DFT results

When TaSi (Immm, no. 71) is calculated with the RPA on formation and cohesion (on r2SCAN's orbitals), the cohesive energy E_coh from ACFDT-RPA is 6.70 eV/atom and the formation energy E_f at the RPA level is -0.432 eV/atom.